Computed values

Cu2NiSi in I-4m2, no. 119 | r2SCAN | Cu 3d orbital occupancy per atom: 9.7 | occupied Cu 3d band centre relative to EF: -3.71 eV | Ni 3d orbital occupancy per atom: 9.0 | occupied Ni 3d band centre relative to EF: -2.08 eV | Si 3p orbital occupancy per atom: 3.3 | occupied Si 3p band centre relative to EF: -4.77 eV
Li4Ba in P63/mmc | r2SCAN | Ba 5p orbital occupancy per atom: 6.0 | occupied Ba 5p band centre relative to EF: -14.67 eV
Zn2GaAl6 in C2/m, no. 12 | r2SCAN | Zn 3d orbital occupancy per atom: 9.9 | occupied Zn 3d band centre relative to EF: -7.90 eV | Ga 4s orbital occupancy per atom: 1.2 | occupied Ga 4s band centre relative to EF: -6.10 eV | Ga 4p orbital occupancy per atom: 2.3 | occupied Ga 4p band centre relative to EF: -4.04 eV
CuAu5Zn4 in P4/mmm, no. 123 | r2SCAN | Cu 3d orbital occupancy per atom: 9.8 | occupied Cu 3d band centre relative to EF: -2.57 eV | Au 5d orbital occupancy per atom: 9.8 | occupied Au 5d band centre relative to EF: -5.09 eV | Zn 3d orbital occupancy per atom: 10 | occupied Zn 3d band centre relative to EF: -7.91 eV
CeY2In3Te6 in C2/m, no. 12 | r2SCAN+rVV10 | In 5p orbital occupancy per atom: 1.1 | Te 5s orbital occupancy per atom: 1.7 | band center ε_5s − E_VBM of occupied Te states: -11.79 eV | Te 5p orbital occupancy per atom: 4.5 | band center ε_5p − E_VBM of occupied Te states: -3.34 eV
SrIn8Bi6 in R-3 | r2SCAN+rVV10 | In 5s orbital occupancy per atom: 1.5 | occupied In 5s band centre relative to EF: -4.72 eV | In 5p orbital occupancy per atom: 1.6 | Bi 6s orbital occupancy per atom: 1.7 | occupied Bi 6s band centre relative to EF: -10.97 eV | Bi 6p orbital occupancy per atom: 3.4
Y3Rh9Sn3Si2 in P-62m, no. 189 | r2SCAN | Sn 5p orbital occupancy per atom: 2.7 | occupied Sn 5p band centre relative to EF: -3.84 eV | Si 3p orbital occupancy per atom: 2.7 | occupied Si 3p band centre relative to EF: -4.53 eV
PdPt2AuO6 in Cmmm, no. 65 | r2SCAN | Pd 4d orbital occupancy per atom: 8.5 | occupied Pd 4d band centre relative to EF: -2.67 eV | Pt 5d orbital occupancy per atom: 7.7 | occupied Pt 5d band centre relative to EF: -4.47 eV | Au 5d orbital occupancy per atom: 9.3 | occupied Au 5d band centre relative to EF: -2.99 eV
Ba8RhPt2Ag in P2/m | r2SCAN | Ag 4d orbital occupancy per atom: 9.9 | occupied Ag 4d band centre relative to EF: -5.17 eV
Ta5Ga2Al in I4/mcm | r2SCAN | Al 3p orbital occupancy per atom: 2.3 | occupied Al 3p band centre relative to EF: -3.29 eV
Al5Ge in Cmmm | r2SCAN | Al 3p orbital occupancy per atom: 2.0 | occupied Al 3p band centre relative to EF: -4.73 eV | Ge 4s orbital occupancy per atom: 1.5 | occupied Ge 4s band centre relative to EF: -7.74 eV | Ge 4p orbital occupancy per atom: 2.7 | occupied Ge 4p band centre relative to EF: -4.30 eV
CeRuH5 in Immm | r2SCAN | Ce 5d orbital occupancy per atom: 1.8 | occupied Ce 5d band centre relative to EF: -3.97 eV | Ce 4f orbital occupancy per atom: 1.1 | occupied Ce 4f band centre relative to EF: -0.44 eV | Ru 4d orbital occupancy per atom: 7.4 | occupied Ru 4d band centre relative to EF: -2.31 eV
Y6AsS5 in C2/m, no. 12 | r2SCAN | Y 4d orbital occupancy per atom: 2.1 | As 4s orbital occupancy per atom: 1.5 | occupied As 4s band centre relative to EF: -11.73 eV | As 4p orbital occupancy per atom: 3.9 | occupied As 4p band centre relative to EF: -3.49 eV | S 3p orbital occupancy per atom: 4.7
Rb3Am(PO4)2 in P-3m1, no. 164 | r2SCAN | Rb 4p orbital occupancy per atom: 6.0 | band center ε_4p − E_VBM of occupied Rb states: -10.76 eV | Am 6d orbital occupancy per atom: 1.3 | band center ε_6d − E_VBM of occupied Am states: -5.43 eV | Am 5f orbital occupancy per atom: 6.2 | band center ε_5f − E_VBM of occupied Am states: -0.55 eV
Ti5MnSb2 in I4/mcm, no. 140 | r2SCAN | Sb 5p orbital occupancy per atom: 3.8 | occupied Sb 5p band centre relative to EF: -3.86 eV
Li3Ni2H7 in I4/mmm, no. 139 | r2SCAN | Ni 3d orbital occupancy per atom: 8.8 | occupied Ni 3d band centre relative to EF: -2.67 eV | H 1s orbital occupancy per atom: 1.4 | occupied H 1s band centre relative to EF: -5.48 eV
FrCaAlF6 in Imma, no. 74 | r2SCAN | Al 3p orbital occupancy per atom: 0.5 | band center ε_3p − E_VBM of occupied Al states: -3.17 eV | F 2p orbital occupancy per atom: 5.7 | band center ε_2p − E_VBM of occupied F states: -1.40 eV
Ca2NiCuSn4 in Amm2, no. 38 | r2SCAN | Sn 5p orbital occupancy per atom: 3.2 | occupied Sn 5p band centre relative to EF: -2.86 eV
MgIn6Sn5 in Cmmm | r2SCAN | Sn 5p orbital occupancy per atom: 2.3 | occupied Sn 5p band centre relative to EF: -3.13 eV
C9H8N2O in P-1 | r2SCAN+rVV10 | C 2p orbital occupancy per atom: 2.7 | band center ε_2p − E_VBM of occupied C states: -4.82 eV | H 1s orbital occupancy per atom: 0.7 | band center ε_1s − E_VBM of occupied H states: -5.61 eV | O 2p orbital occupancy per atom: 4.6 | band center ε_2p − E_VBM of occupied O states: -3.66 eV
BN2H7 in Pbcn | r2SCAN+rVV10 | B 2p orbital occupancy per atom: 2.5 | band center ε_2p − E_VBM of occupied B states: -1.35 eV | N 2p orbital occupancy per atom: 3.8 | band center ε_2p − E_VBM of occupied N states: -5.10 eV | H 1s orbital occupancy per atom: 0.7 | band center ε_1s − E_VBM of occupied H states: -3.49 eV
Sr(NH2)2 in P2_1/c, no. 14 | r2SCAN | N 2p orbital occupancy per atom: 4.5 | band center ε_2p − E_VBM of occupied N states: -2.60 eV | H 1s orbital occupancy per atom: 0.4 | band center ε_1s − E_VBM of occupied H states: -5.75 eV
Mg2SnTa2O8 in C2/c, no. 15 | r2SCAN | Sn 5s orbital occupancy per atom: 1.8 | band center ε_5s − E_VBM of occupied Sn states: -3.67 eV | Sn 5p orbital occupancy per atom: 0.9 | band center ε_5p − E_VBM of occupied Sn states: -4.59 eV | Ta 5d orbital occupancy per atom: 2.4 | band center ε_5d − E_VBM of occupied Ta states: -4.96 eV
AgTeSe3 in C2/m, no. 12 | r2SCAN+rVV10 | Ag 4d orbital occupancy per atom: 9.8 | occupied Ag 4d band centre relative to EF: -3.68 eV | Te 5s orbital occupancy per atom: 1.9 | occupied Te 5s band centre relative to EF: -11.53 eV | Te 5p orbital occupancy per atom: 3.5 | occupied Te 5p band centre relative to EF: -3.76 eV